According to r2SCAN+rVV10, MgTa2O6 (space group Pm-3) has a net moment of 0.00 μB/atom.

At the DD-r2SCANH with spin-orbit coupling level, La3YO6 (space group Ia-3) shows an excess of the least direct gap over the band gap by DD-r2SCANH of 0.18 eV.

According to r2SCAN meta-GGA, KSrBiHfO6 (space group F-43m) has a bulk modulus of 154 GPa.

At the DD-r2SCANH with spin-orbit coupling level, Bi1 I2 La1 O2 (space group Pmma, orthorhombic) shows a calculated band gap of 3.47 eV.